Task: estimate the the study of doping limits (r²SCAN, against HSE06's band edges) result for hexagonal TlAl<sub>3</sub>Mo<sub>3</sub>O<sub>11</sub> [P6<sub>3</sub>mc, No. 186].
Answer: p-type doping limit above the valence-band top 0.33 eV and n-type doping limit below the conduction-band bottom -0.11 eV

Q: What does the study of doping limits (r²SCAN, against HSE06's band edges) give for KCuZrS3 [P21/m]?
A: The p-type doping limit above the valence-band top is -0.66 eV and the n-type doping limit below the conduction-band bottom is -0.25 eV.

Task: estimate the the study of doping limits (r²SCAN, against HSE06's band edges) result for orthorhombic Y<sub>2</sub>BeS<sub>4</sub> [Pnma, No. 62].
Answer: p-type doping limit above the valence-band top 0.49 eV and n-type doping limit below the conduction-band bottom 0.13 eV

Q: What does the study of doping limits (r²SCAN, against HSE06's band edges) give for Sc2In4O9 [P-3c1]?
A: The p-type doping limit above the valence-band top is 0.85 eV and the n-type doping limit below the conduction-band bottom is -0.52 eV.

Task: estimate the the study of doping limits (r²SCAN, against HSE06's band edges) result for rhombohedral HoCuO<sub>2</sub> [R-3m, No. 166].
Answer: p-type doping limit above the valence-band top -0.02 eV and n-type doping limit below the conduction-band bottom 1.61 eV

Q: What does the study of doping limits (r²SCAN, against HSE06's band edges) give for monoclinic CuTiTaO<sub>5</sub> [C2/m, No. 12]?
A: The p-type doping limit above the valence-band top is 0.35 eV and the n-type doping limit below the conduction-band bottom is 1.24 eV.

Task: estimate the the study of doping limits (r²SCAN+rVV10, against HSE06's band edges) result for In2Se3 [R3m].
Answer: p-type doping limit above the valence-band top 0.34 eV and n-type doping limit below the conduction-band bottom -0.53 eV

Task: estimate the the study of doping limits (r²SCAN, against HSE06's band edges) result for monoclinic SrCa(O<sub>2</sub>)<sub>2</sub> [C2, No. 5].
Answer: p-type doping limit above the valence-band top -0.41 eV

Q: What does the study of doping limits (r²SCAN, against HSE06's band edges) give for orthorhombic SrHfSe<sub>3</sub> [Pnma, No. 62]?
A: The p-type doping limit above the valence-band top is -0.73 eV and the n-type doping limit below the conduction-band bottom is -0.64 eV.

Task: estimate the the study of doping limits (r²SCAN+rVV10, against HSE06's band edges) result for BiInSe3 [R3m].
Answer: p-type doping limit above the valence-band top -0.01 eV and n-type doping limit below the conduction-band bottom 0.09 eV

Task: estimate the the study of doping limits (r²SCAN, against HSE06's band edges) result for trigonal Ca<sub>2</sub>YAu<sub>2</sub>O<sub>4</sub>Cl [P-3m1, No. 164].
Answer: p-type doping limit above the valence-band top 0.10 eV and n-type doping limit below the conduction-band bottom 2.61 eV

Q: What does the study of doping limits (r²SCAN, against HSE06's band edges) give for tetragonal Li<sub>2</sub>Mg<sub>5</sub>Ga<sub>4</sub>Te<sub>12</sub> [I-4, No. 82]?
A: The p-type doping limit above the valence-band top is 0.84 eV, the n-type doping limit below the conduction-band bottom is 0.84 eV and the lower doping limit is 0.84 eV.

Task: estimate the the study of doping limits (r²SCAN+rVV10, against HSE06's band edges) result for W4SeS7 [P63mc].
Answer: p-type doping limit above the valence-band top -2.03 eV and n-type doping limit below the conduction-band bottom -1.03 eV

Q: What does the study of doping limits (r²SCAN+rVV10, against HSE06's band edges) give for orthorhombic La<sub>2</sub>ZrTe<sub>4</sub>Se [Pnma, No. 62]?
A: The p-type doping limit above the valence-band top is -0.27 eV and the n-type doping limit below the conduction-band bottom is 0.02 eV.

Task: estimate the the study of doping limits (r²SCAN+rVV10, against HSE06's band edges) result for monoclinic Li<sub>4</sub>CdGe<sub>2</sub>TeS<sub>6</sub> [Cc, No. 9].
Answer: p-type doping limit above the valence-band top 1.26 eV, n-type doping limit below the conduction-band bottom 1.51 eV and lower doping limit 1.26 eV

Task: estimate the the study of doping limits (r²SCAN+rVV10, against HSE06's band edges) result for orthorhombic InGa<sub>3</sub>Sb<sub>4</sub> [Pmn2<sub>1</sub>, No. 31].
Answer: p-type doping limit above the valence-band top -0.94 eV and n-type doping limit below the conduction-band bottom -0.26 eV